Simulation summary

When a neutral Mo vacancy (next to 6 Al and 8 Mo) in Mo4Al3 [I4/mmm] (35-atom cell) is calculated with r2SCAN meta-GGA, the density of states within about 0.4 eV of the Fermi energy is 0.554 states/eV per atom. We ran r2SCAN meta-GGA on tetragonal GeP [I4mm] and found that its density of states within about 0.4 eV of the Fermi energy is 0.235 states/eV per atom. We ran DFT (PBEsol) on IrInO₄ [P2₁/c] and found that its density of states within about 0.4 eV of the Fermi energy is 0.540 states/eV per atom. When Ga(Y)[0] (next to 1 O) in Y₄AuGaO [P2₁/m] (cell size N_atoms = 28) is calculated with optB88-vdW, the density of states within about 0.4 eV of the Fermi energy is 0.535 states/eV per atom.